PW91 run on SnAuAg2 [Fm-3m], lattice fixed to that of Ag2NiSn finished: electronic density of states near the Fermi level (within about 0.2 eV) = 0.253 states/eV per atom, ⟨vF⟩ = 11.54 10⁵ m/s
DFT-PBEsol run on CoSrCO2 [P4/mmm] finished: electronic density of states near the Fermi level (within about 0.2 eV) = 0.659 states/eV per atom, spin polarization ratio near the Fermi energy = -45.36 %, largest on-site spin moment = 0.699 Bohr magnetons
DFT (LDA) run on cubic trivanadium silicide finished: electronic density of states near the Fermi level (within about 0.2 eV) = 1.538 states/eV per atom
vdW-DF run on VTiO4 [I-4m2] finished: electronic density of states near the Fermi level (within about 0.2 eV) = 0.560 states/eV per atom, largest on-site spin moment = 1.002 Bohr magnetons
DFT-PBE run on Ni5Pt [Cmmm], -2% uniaxial strain parallel to [001] finished: electronic density of states near the Fermi level (within about 0.2 eV) = 1.638 states/eV per atom, spin polarization ratio near the Fermi energy = -74.95 %, largest on-site spin moment = 0.685 Bohr magnetons, strain energy Es = 2.405 meV atom⁻¹, σ (uniaxial, tension positive) = -3.010 GPa
DFT (LDA) run on AlMo [Cmmm] finished: electronic density of states near the Fermi level (within about 0.2 eV) = 0.578 states/eV per atom, ⟨vF⟩ = 6.159 10⁵ m/s
GFN1-xTB (tight binding) run on NbS2 [P63/mmc], at 8 GPa finished: electronic density of states near the Fermi level (within about 0.2 eV) = 1.255 states/eV per atom
DFT-r2SCAN run on ordered Sn1.5Ge0.5C [I-4m2] (remark: doubtful) finished: electronic density of states near the Fermi level (within about 0.2 eV) = 0.060 states/eV per atom
DFT (LDA) run on WCoGe [P3112] finished: electronic density of states near the Fermi level (within about 0.2 eV) = 0.811 states/eV per atom
vdW-DF-C09 run on AgSc2SiN4 [P-6m2] (remark: doubtful) finished: electronic density of states near the Fermi level (within about 0.2 eV) = 0.171 states/eV per atom
vdW-DF2 run on Au2Sb [P4/nmm] finished: electronic density of states near the Fermi level (within about 0.2 eV) = 0.482 states/eV per atom
DFT-r2SCAN run on Cu5Ge2 [R-3m] finished: electronic density of states near the Fermi level (within about 0.2 eV) = 0.300 states/eV per atom